Calculated properties

interstitial H in amorphous InGaZnO4 (cooled at 3 K/ps) (168-atom sample no. 2, Fermi level at the conduction band minimum, against ½H2) was studied in DFT-r2SCAN (remark: a learned potential made the glass; the activation energy is too high, to judge by measurements), where its combined formation (lowest) and long-range migration energy, E<sub>f</sub> + E<sub>b</sub>, in the +1 charge state equals 0.18 eV.